Computed values

We ran PBE on a sheet of MoSTe (remark: doubtful) and found that its ionization potential is 5.83 eV.